{"compound": "In2 O4 Pb1", "space_group": "C2/m", "method": "LDA", "D(E) averaged from about 0.4 eV below to about 0.4 eV above E_F [states/eV per atom]": 0.173}